crystal & theory & remark & energy of the surface-bond-breaking configuration relative to the lowest-energy intact configuration [eV] \\
\hline
4-atom copper cluster supported on α-cristobalite SiO$_{2}$(101) with Si-H groups at a coverage of 4.9 nm⁻² & r2SCAN+rVV10 & this method missed its lab check; reactions weren't searched for, so a lower one may exist & -0.50 \\
a 6-atom Al cluster on Si(111), with one H on each top Si atom & r2SCAN+rVV10 & this method missed its lab check; reactions weren't searched for, so a lower one may exist & -2.53 \\
W_3 on TiN(111) whose next N layer is fully replaced by F & r2SCAN+rVV10 & an idealized termination; this method missed its lab check; reactions weren't searched for, so a lower one may exist & -5.99 \\